triclinic C6H6In2I2Se4 (P-1), at p = 1 GPa by rVV10 -> conduction-band effective mass 0.60 m_0
monoclinic Hg2Zn3MgTe6 (C2) by GGA-PBEsol -> conduction-band effective mass 0.06 m_0
triclinic C5H10N10O2 (P-1) by r2SCAN+D4 (remark: doubtful) -> conduction-band effective mass 6.20 m_0
Cu2GaAlS4 (I-4), +3% uniaxial strain along [110] by vdW-DF3-opt2 -> conduction-band effective mass 0.18 m_0
trigonal FeAcKH6 (P3m1) by r²SCAN -> conduction-band effective mass 1.04 m_0
B3 BeTe, (111)-plane biaxial strain: +1.6%, cell clamped out of plane by DFT-LDA -> conduction-band effective mass 0.36 m_0
orthorhombic C3H5N3O8 (Cmc21) by HISS (remark: doubtful) -> conduction-band effective mass 5.85 m_0
SrPbCl6 (R-3) by r²SCAN -> conduction-band effective mass 1.04 m_0
orthorhombic Al2InN3 (Amm2) by GGA-PBEsol -> conduction-band effective mass 0.20 m_0
orthorhombic Sc2S2Te (Immm) by rSCAN -> conduction-band effective mass 0.76 m_0
monoclinic CdSbO2F (P21/m) by MS-B86bl (remark: doubtful) -> conduction-band effective mass 0.82 m_0
monoclinic ordered K1.5Rb1.5H2Cl (C2) by HISS -> conduction-band effective mass 0.62 m_0